Relaxed structures from a DFT study of these cases:
- bulk polar (Pca21) Hf0.5Zr0.5O2; ordered alloy, stress-free
- bulk fcc Pt; stress-free
- a shorted capacitor of polar (Pca21) Hf0.5Zr0.5O2 (111) between Pt(111) electrodes; 6 cation planes thick, ordered alloy, fcc Pt strained to fit the film, abrupt single-domain model

They can include metastable forms, forms that only their symmetry keeps from distorting, and reference structures, such as a clean host or a free molecule. Many lattices were held, and may come from another functional. Learned potentials proposed many of the starting structures, and made any amorphous part.

A periodic stack of film and electrode (10 Hf, 50 O, 35 Pt, 4 Ta and 10 Zr atoms), relaxed in r2SCAN+rVV10 with its third lattice vector free:
109
Lattice="-3.4862 6.227 0 -7.2698 0 0 1.3283 -1.5498 31.0591" pbc="T T T"
Hf -1.948 2.958 0.153
O -3.693 1.72 0.535
O -9.296 5.036 0.928
O -7.265 2.745 0.992
O -0.869 0.102 1.7
O -4.883 3.41 1.991
O -7.101 5.94 2.118
O -2.14 2.921 2.298
O -5.742 0.872 2.813
Hf -3.8 1.735 2.758
Zr -7.535 1.818 2.86
Zr -8.939 4.975 2.989
Hf -5.425 5.061 3.059
O -7.204 3.828 3.532
O -1.994 0.919 3.812
O -3.493 4.804 3.895
O -4.342 2.223 4.672
O -8.355 5.542 4.995
O -7.087 1.84 5.097
O -5.614 5.041 5.21
O -1.954 3.003 5.724
Hf -7.271 3.859 5.733
Zr -3.766 3.925 5.826
Zr -1.661 0.882 5.902
Hf -5.415 0.969 6.019
O 0.055 -0.286 6.46
O -5.472 3.061 6.797
O -3.464 0.712 6.853
O -7.832 4.345 7.636
O -1.09 1.431 7.936
O -3.295 3.946 8.047
O -5.603 0.943 8.159
Hf 0.013 -0.25 8.644
O -5.423 5.107 8.703
Zr -3.735 -0.175 8.768
Zr -5.131 2.995 8.912
Hf -1.639 3.077 8.977
O -3.432 1.828 9.455
O -8.941 5.2 9.736
O -6.968 2.832 9.82
O -0.473 0.219 10.544
O -3.293 -0.185 10.971
O -4.565 3.556 10.955
O -1.873 3.085 11.091
O -5.435 1.104 11.732
Hf -3.441 1.827 11.702
Zr -7.303 1.956 11.711
Zr -8.648 5.198 11.797
Hf -5.077 5.263 11.896
O -7.115 3.92 12.495
O -1.621 1.055 12.611
O -3.1 5.1 12.812
O -4.083 -0.115 13.722
O -3.731 2.394 13.673
O -5.227 4.69 13.87
Ta -7.028 4.322 14.583
O -8.887 4.009 14.721
Ta -3.488 4.187 14.66
O -6.715 2.436 14.808
Ta -3.712 1.121 15.264
O -1.86 1.43 15.676
O -0.17 -0.588 15.817
O -3.225 -0.776 16.045
O -4.006 2.973 16.046
O -5.321 0.77 16.222
Ta -7.299 1.254 16.214
Pt -7.061 2.493 18.4
Pt -4.409 3.358 18.391
Pt -6.447 5.125 18.355
Pt -0.381 -0.223 18.546
Pt -4.999 0.668 18.471
Pt -2.388 1.58 18.506
Pt -9.074 4.234 18.506
Pt -5.396 4.338 20.747
Pt -3.958 -0.094 20.816
Pt 0.725 -1.01 20.927
Pt -1.316 0.776 20.946
Pt -5.983 1.668 20.862
Pt -3.354 2.558 20.872
Pt -8.008 3.449 20.889
Pt -2.89 -0.96 23.155
Pt -4.92 0.824 23.224
Pt -6.959 2.611 23.216
Pt -4.346 3.51 23.183
Pt -0.294 -0.038 23.312
Pt -2.313 1.718 23.288
Pt -9.003 4.396 23.289
Pt 0.777 -0.892 25.625
Pt -3.868 -0.027 25.575
Pt -5.889 1.766 25.59
Pt -3.283 2.656 25.603
Pt -7.909 3.522 25.598
Pt -5.315 4.428 25.565
Pt -1.271 0.868 25.75
Pt -6.806 2.688 27.938
Pt -4.745 0.927 28.048
Pt -4.194 3.57 27.995
Pt -8.832 4.511 27.976
Pt -2.741 -0.875 28.056
Pt -0.125 -0.015 28.068
Pt -2.154 1.803 28.105
O -6.823 2.672 29.963
O -0.037 -0.227 30.16
O -2.28 2.33 30.272
O -4.573 -0.655 30.585
O -4.446 3.467 30.842
Hf -2.491 4.356 30.856
Zr -4.12 1.342 31.038
Zr -6.311 4.379 31.021

A periodic stack of film and electrode (10 Hf, 50 O, 35 Pt, 4 Ta and 10 Zr atoms), relaxed in r2SCAN+rVV10 with its third lattice vector free:
109
Lattice="-3.4862 6.227 0 -7.2698 0 0 -1.8328 -0.0996 31.014" pbc="T T T"
Ta -5.574 3.014 0.049
Ta -1.946 3.173 0.096
O -4.35 1.535 0.574
O -7.276 2.591 0.875
O -8.79 4.877 1.071
O -4.266 6.207 1.723
O -2.215 2.771 2.101
O -5.06 3.423 2.125
O -7.051 6.097 2.46
O -5.833 0.873 2.931
Hf -3.895 1.819 2.853
Zr -7.553 1.889 2.97
Zr -8.942 5.079 3.108
Hf -5.482 5.085 3.221
O -7.297 3.833 3.589
O -1.832 0.965 3.913
O -3.488 4.704 3.945
O -4.31 2.181 4.78
O -8.384 5.538 5.118
O -7.052 1.894 5.202
O -5.636 5.046 5.295
O -9.226 3.01 5.832
Hf -7.293 3.877 5.878
Zr -3.757 3.939 5.948
Zr -1.664 0.911 6.04
Hf -5.424 0.975 6.158
O -10.714 5.955 6.547
O -5.458 3.072 6.878
O -3.467 0.709 6.959
O -7.827 4.346 7.752
O -8.327 1.472 8.017
O -3.286 3.971 8.128
O -5.611 0.941 8.272
O -5.435 5.147 8.733
Hf -10.77 5.992 8.803
Zr -7.247 6.061 8.922
Zr -5.148 3.028 8.997
Hf -8.905 3.093 9.108
O -3.418 1.848 9.52
O -8.98 5.18 9.845
O -6.953 2.857 9.918
O -7.862 0.273 10.677
O -4.518 3.628 10.924
O -6.771 6.062 11.075
O -9.08 3.064 11.238
O -5.434 1.032 11.682
Hf -3.493 1.885 11.729
Zr -7.257 1.941 11.854
Zr -8.617 5.127 11.954
Hf -5.098 5.203 12.082
O -6.854 3.959 12.5
O -1.74 1.074 12.815
O -10.42 5.037 12.868
O -4.17 2.533 13.499
O -7.894 5.784 13.862
O -6.831 1.954 14
O -5.272 5.222 14.242
O -8.869 3.274 14.547
Hf -6.976 4.022 14.691
Zr -8.568 1.02 14.905
Hf -5.132 1.112 14.894
Zr -3.468 4.024 14.859
O -10.258 6.093 15.353
O -3.208 1.421 15.585
O -5.291 3.122 15.642
Pt -7.462 4.818 17.364
Pt -8.026 2.179 17.531
Pt -6.022 0.325 17.579
Pt -10.063 3.953 17.626
Pt -4.864 5.733 17.618
Pt -3.349 1.283 17.657
Pt -5.439 3.093 17.706
Pt -2.268 0.537 20.04
Pt -6.927 1.416 20.042
Pt -4.3 2.308 20.026
Pt -6.338 4.084 20.011
Pt -8.37 5.871 19.961
Pt -8.944 3.217 20.063
Pt -10.985 4.986 20.069
Pt -7.331 5.035 22.35
Pt -5.883 0.582 22.44
Pt -3.251 1.471 22.392
Pt -5.277 3.241 22.397
Pt -9.923 4.133 22.449
Pt -4.71 5.915 22.429
Pt -7.893 2.354 22.457
Pt -6.281 4.152 24.735
Pt -2.207 0.573 24.766
Pt -6.875 1.476 24.848
Pt -4.25 2.36 24.754
Pt -8.879 3.244 24.832
Pt -10.928 5.014 24.79
Pt -8.317 5.921 24.755
Pt -5.806 0.558 27.106
Pt -3.176 1.463 27.151
Pt -5.206 3.259 27.159
Pt -9.894 4.1 27.196
Pt -7.222 5.038 27.155
Pt -11.925 5.896 27.191
Pt -7.818 2.375 27.266
O -5.759 0.362 29.064
O -7.702 2.581 29.332
O -10.193 4.07 29.787
O -8.17 0.093 30.327
O -3.597 1.27 30.402
Ta -9.692 5.893 30.639
O -5.566 3.912 30.757
O -7.887 4.928 30.928
Ta -6.098 5.935 30.896
